Simulation summary

When the aqueous cleavage of the Si-O bond of SiF2-O in the ring SiF2O(SiH2O)4 (a cluster model of SiO2) by HF2⁻ (3 added explicit waters, c(etchant) = 1 mol/L, along the associative path) is calculated with ωB97M-V/C-PCM//B3LYP-D4 (remark: this method missed its lab check), the Gibbs energy barrier at 25 °C (largest rise from the reactants or any minimum reached first) is 30.2 kJ/mol and the log10 of the Eyring rate per bond in s⁻¹ (25 °C, 1 mol/L of etchant) is 7.5.

We ran LAK ΔSCF on r2SCAN geometries on a Zn atom (neighbours O at 2.04, 2.08, 2.11 and 2.13 Å; H at 1.67 Å; nearest metal Zn at 2.92 Å; 1.67 Å from the defect) at interstitial H (charge -1; as H on metal; nearest metals Zn at 1.7 Å, In at 1.9 Å, In at 3.0 Å, In at 3.3 Å and Ga at 3.4 Å) in amorphous In-Ga-Zn oxide (In:Ga:Zn = 3:1:1) (remark: not checked against measurements; a learned potential made the glass; usually not the lowest form at this charge; without the cell's charged background, about 0.2 eV higher per unit of positive charge) and found that its core-level Zn 2p binding-energy shift (relative to its element's mean in the defect-free film) is 0.41 eV.

We ran PBEsol on HSE06 geometries on N_{i} in beta-Ga2O3 (space group C2/m, no. 12) (charge +1, spin 1, about Cs symmetry, nucleus: Ga with 4 O at 1.79 to 2.01 Å, 2.69 Å from the atom with the most spin) and found that its quadrupole coupling eQVzz/h of ⁶⁹Ga is 69.7 MHz and its net spin on the atom (in its Voronoi cell) is 0.022 electrons.

When an O atom (bonded to 3 In and 1 Zn; 2.46 Å from the defect) at an O vacancy (charge +2; the missing O was bonded to 4 In; nearest metals In at 2.2 Å, In at 2.4 Å, In at 2.4 Å, In at 2.4 Å and Zn at 3.6 Å) in non-crystalline In–Ga–Zn oxide with [In]:[Ga]:[Zn] = 5:1:3 is calculated with DFT (r2SCAN) (remark: such values missed their lab check; a learned potential made the glass; the sign means little, as η is near 1), the quadrupole coupling C_Q of ¹⁷O is 2.83 MHz and the field-gradient asymmetry η is 0.95.

We ran rev-vdW-DF2 on near-surface C out-diffusion in Ru(0001) (carbon at 1.7 atoms per nm², moving from its lowest energy minimum at depths of 2.15 to 4.3 Å to its lowest at depths up to 2.15 Å) and found that its overall barrier (without zero-point energy) is 1.98 eV, its zero-point correction to the barrier is 0 eV and its rate prefactor (300 °C) is 7.1e+12 s⁻¹.

We ran DFT (r2SCAN) on Cu_{i} in alpha-quartz SiO2 (space group P3221, no. 154) (M_tot = 0 μ_B at q = +1, M_tot = 1 μ_B at q = 0) (remark: one charge is never the lowest (negative U); one vibration describes it poorly; from an extrapolated curve; such values missed their lab check) and found that its Huang Rhys factor (charge 0, from the geometry of charge +1) is 85.

We ran HSE06 on r2SCAN+rVV10 geometries on zb-AlN:Sc with Sc on 25% of cation sites (zero pressure, one Al36Sc12N48 SQS) (remark: not checked against measurements) and found that its energy relative to the wurtzite phase is 68.9 meV per formula unit.

When gaseous W(NtBu)2⁺ (doublet, cation of: bis(tert-butylimido)tungsten) is calculated with ωB97X-D3(BJ), the W-N distance (center to ligand) is 1.713 Å and the N-W-N angle is 110 degrees.

When the aqueous reaction HF + GeHF(SiH3)2 → GeF2(SiH3)2 + H2 (undissociated molecules at 1 mol/L in pure water, no explicit solvent) is calculated with PBE0-D3(BJ)/SMD//B3LYP-D4 (remark: checked against only a few measurements; the continuum hydrates HF too weakly), the Gibbs energy of reaction at 25 °C is -34.0 kJ/mol.

We ran ωB97M-V//r2SCAN+rVV10 on the reaction O-H* + Hf(NMe2)4 → O-Hf(NMe2)3* + HNMe2 (Hf(NMe2)4 = tetrakis(dimethylamido)hafnium) at a full inhibitor layer of butanethiol (bound by BuSH + OH* → C4H9S* + H2O; 3.3 per nm²), less one molecule per cell, on non-crystalline HfO2 with 6.7 surface OH groups per square nanometer (simulation cell cross-section 1.19 nm²) (remark: not checked against measurements; an unconfirmed saddle; one patch of a glass that a learned potential made) and found that its transition-state energy (relative to the separated reactants) is -1.31 eV and its shift of the transition-state energy by the inhibitor (inhibited less uninhibited surface, each at its best site) is 0.81 eV.

When an unsupported 8-cation-layer Hf0.5Zr0.5O2 (110) slab cleaved from the tetragonal P42/nmc phase (indexed on a 3.6 × 3.6 × 5.2 Å cell, Hf and Zr in alternate planes, in-plane lattice relaxed, with areas as cut, bare) is calculated with one-shot HSE06 on r2SCAN+rVV10 orbitals and geometries (remark: not checked against measurements), the surface energy (mean of both faces) is 1.6 J/m2, the energy relative to the bulk monoclinic (P21/c) phase is 453.3 meV per cation and the energy of the crystal that it was cut from relative to the bulk monoclinic (P21/c) phase is 125.9 meV per cation.

When CsCl-type RuAl is calculated with LAK (remark: not checked against measurements), the product ρλ of resistivity and mean free path (constant mean free path) is 5.58 ×10⁻¹⁶ Ω m².

We ran RPBE on rescaled r2SCAN geometries on the substitutional-interstitial Ti-C pair (Ti on the Mo site) in Mo (space group Im-3m, no. 229) (cell with 108 lattice sites, defect–defect distance 3.52 Å, 2 bridging host atoms, C 6-fold coordinated to Mo) (remark: not checked against measurements; the interaction reaches far, so further shells and periodic images may matter) and found that its binding energy (positive if they attract) is 0.070 eV.

When Zn_{Ga} in CuAu-I GaAlAs2 (ordered compound, μ_i set to the pure elements) is calculated with hybrid DFT (HSE06) (remark: not checked against measurements), the formation energy with Fermi level in mid gap is 0.38 eV, the most stable charge with Fermi level in mid gap is -1 e, the formation energy with Fermi level at valence band top (charge 0) is 1.09 eV and the formation energy with Fermi level at valence band top (charge -1) is 1.30 eV.

We ran CCSD(T)//ωB97X-D3(BJ) on gaseous MoO2ClBr (name: bromochlorodioxomolybdenum) (remark: not checked against measurements) and found that its vertical ionization energy is 11.42 eV, its adiabatic ionization energy is 11.13 eV, its vertical electron affinity is 1.91 eV, its adiabatic electron affinity is 2.63 eV and its anion vertical detachment energy is 2.98 eV.

We ran PBE0-D3(BJ) on the gas-phase reaction CH3CH(CH3)NCH2 → CH3CHNCH2 + CH3 (remark: not checked against measurements) and found that its reaction enthalpy at 298 K is 296.1 kJ/mol and its reaction entropy at 298 K and 1 bar is 174 J/(mol K).

We ran r2SCAN ΔSCF on r2SCAN+rVV10 geometries on a C atom (in C7H10Pt; bonded to H and 2 C; one of 2 alike) of reacted Pt(MeCp)Me3 (split into C7H10Pt (on Co) and 2 × CH3 (on Co)) on bare Co(0001) surface (at a coverage of 1.19/nm²) (remark: not checked against measurements; other products may be lower) and found that its core-level C 1s binding-energy shift (relative to C bonded to H, 2 C and Pt in gaseous Pt(MeCp)Me3, 1.42, 1.43 and 2.33 Å from its heavy neighbours, after adding the adsorbate-free surface's work function) is -1.31 eV, its initial-state part of the C 1s shift (relative to C bonded to H, 2 C and Pt in gaseous Pt(MeCp)Me3, 1.42, 1.43 and 2.33 Å from its heavy neighbours, after adding the adsorbate-free surface's work function) is 0.88 eV and its final-state (screening) part of the C 1s shift (relative to C bonded to H, 2 C and Pt in gaseous Pt(MeCp)Me3, 1.42, 1.43 and 2.33 Å from its heavy neighbours, after adding the adsorbate-free surface's work function) is -2.19 eV.

We ran r2SCAN-D4//ωB97X-D3(BJ) on fragmentation of the vapor-phase THF complex AlCl3(C4H8O) on electron capture into a AlCl3⁻ ion and a THF molecule (thf: tetrahydrofuran) (remark: not checked against measurements) and found that its thermochemical threshold energy at 0 K is 0.12 eV.

When Si(OH)F2-H in water (before the bond indicated by the dash is attacked) is calculated with ωB97M-V/SMD//B3LYP-D4, the Si-H Wiberg bond order (bond to the leaving group) is 0.87, the intrinsic atomic orbital charge on the central Si is 1.83 e, the intrinsic atomic orbital charge on the leaving H is -0.19 e, the HOMO energy is -12.720 eV and the LUMO energy (may be a diffuse state) is 0.904 eV.

When the gas-phase dissociation AlMe(NHMe) → AlMe + NHMe is calculated with r2SCAN-D4//ωB97X-D3(BJ) (remark: not checked against measurements), the bond dissociation energy at 0 K is 2.79 eV.

When the reaction Si-C + HF → Si-F + H-C of one molecule with one Si-C bond in hydrogenated amorphous silicon carbonitride (SiCN:H) with 39% H (modelled as Si36N22C28H54) (at one 1.92 Å bond picked for a low transition state, with the attacked Si bonded to 2 N and 2 C, and the leaving C to 1 H and 3 Si at angles of 93°, 102° and 146° to the bond) is calculated with PBE0-D3(BJ) on r2SCAN+rVV10 geometries (remark: barely checked against measurements; the glass is a bond-switching model; probably about 0.2 eV too low, to judge by coupled cluster on molecules), the transition-state energy (relative to the free gas and the empty glass) is 0.33 eV and the activation barrier (from the molecule's lowest state beside the bond) is 0.64 eV.

When SrNi2Ge (space group P63/mmc) is calculated with r2SCAN with spin–orbit coupling (remark: not checked against measurements), the Fermi surface area summed over both spins is 28.0 Å⁻², the mean Fermi velocity is 6.23 ×10⁵ m/s and the density of states at the Fermi level is 0.554 states/(eV atom).

When H_{i} in cuprite (Cu2O) (charge +1, atom: Cu with 2 O at 1.88 to 1.93 Å and 5 Cu at 2.40 to 2.50 Å, part of the defect) is calculated with PBEsol ΔSCF on r2SCAN geometries (remark: such values missed their lab check, which had only other elements), the core-level Cu 2p binding-energy shift (relative to the perfect crystal) is 0.93 eV.

When the ligand transfer F* + BCl3 → Cl* + BFCl2, which hands Cl to the added Al atom (originally bonded to 5 F; already with 2 Cl in place of as many F) on α-AlF3(01-12) with a single AlF3 ad-unit (1.92 nm^2 surface supercell) is calculated with HSE06-D3(BJ)//r2SCAN+rVV10 (remark: r2SCAN+rVV10 missed its lab check on barriers; a higher saddle may lie on the way; other bonds change too; the barrier may be largely the molecule's release from another site), the reverse barrier (from the adsorbed products) is 0.41 eV.